DFT results

crystal, symmetry, method, remark, spin-summed Fermi surface area [Å⁻²], mean Fermi velocity vF [×10⁵ m/s], DOS at EF [states/(eV atom)]
monoclinic CoGe, C2/m, r²SCAN, not checked against measurements, 25.4, 4.82, 0.478